We ran HISS on chlorine substituting for oxygen in amorphous gallium zinc oxide with Ga:Zn = 1:5 (remark: a learned potential made the glass; not checked against measurements) and found that its standard deviation over sites of the Fermi level, counted upwards from the conduction band minimum, at which the ion takes two electrons and parts into a neutral O vacancy and a distant ion (charge +1) is 0.35 eV.
When chlorine substituting for oxygen in amorphous indium gallium oxide with In:Ga = 3:1 is calculated with r2SCAN (remark: a learned potential made the glass; not checked against measurements; the sites that gave a value needn't be typical; some of the neutral vacancies are shallow in r2SCAN, and may ionise in a larger cell), the standard deviation over sites of the Fermi level, counted upwards from the conduction band minimum, at which the ion takes two electrons and parts into a neutral O vacancy and a distant ion (charge +1) is 0.25 eV.
We ran r2SCAN on the Cl_O defect in a-In-Ga-Zn-O with a cation ratio of In:Ga:Zn = 2:1:1 (remark: a learned potential made the glass; not checked against measurements; the sites that gave a value needn't be typical) and found that its standard deviation over sites of the Fermi level, counted upwards from the conduction band minimum, at which the ion takes two electrons and parts into a neutral O vacancy and a distant ion (charge +1) is 0.32 eV.
When chlorine incorporated in place of oxygen in the amorphous InGaZnO4 network is calculated with DD-PBE0 (remark: a learned potential made the glass; not checked against measurements; some of the neutral vacancies are shallow in r2SCAN, and may ionise in a larger cell), the standard deviation over sites of the Fermi level, counted upwards from the conduction band minimum, at which the ion takes two electrons and parts into a neutral O vacancy and a distant ion (charge +1) is 0.43 eV.